Simulation summary

According to PBEsol on r2SCAN geometries, dissolved Cu in RhSi [Pnma] (rich limits set by the pure elements or spontaneous vacancies, ignoring other compounds) (remark: the same calculation in r2SCAN missed its lab check) has an equilibrium activation energy Q for diffusion via Si vacancies in the Rh-rich limit, measured from its lowest-energy site of 1.91 eV and a Q (V_Si mechanism, equilibrium, Si-rich, from the most stable site) of 6.37 eV.